First-principles data

| Crystal | Symmetry | System | Method | Average volume per atom [Å3/atom] |
|---|---|---|---|---|
| AgPdO2 | Pmna, #53 | - | HSE12s+SOC | 13.2 |
| Y4SiSeS2 | P2/m | - | PET-OMat-S (machine-learned potential) | 22.9 |
| Sn2Pb3SeTe4 | R-3m, #166 | - | DFT (PBEsol) | 31.4 |
| ordered Al0.25Ga0.75Se | C2, #5 | - | DFT (LDA) | 22.8 |
| Sn2PtSrSi | I4mm, #107 | - | PET-OMat-S (machine-learned potential) | 23.9 |
| AlTi5 | Cmmm, #65 | - | DFT (PBEsol) | 16.3 |
| In2Te2BrI | Cm | - | HSE06+D3 | 39.4 |
| ThCaRb2O4 | P2/m, #10 | ε_biax = +2.4% in the (010) plane | PET-OMat-S (machine-learned potential) | 19.6 |